With DFT (r2SCAN), we obtain for a Ga atom (bonded to 4 O; 3.14 Å from the defect) at an O vacancy (charge +2; the missing O was bonded to 4 Zn; nearest metals Zn at 2.2 Å, Zn at 2.6 Å, Zn at 2.8 Å, Ga at 3.1 Å and Zn at 3.3 Å) in non-crystalline Ga-Zn oxide of metal composition Ga:Zn = 1:2 (remark: such values missed their lab check; a learned potential made the glass; includes a lasting rearrangement of the glass) a ⁷¹Ga C_Q of 18.0 MHz and a quadrupole asymmetry parameter η of 0.75.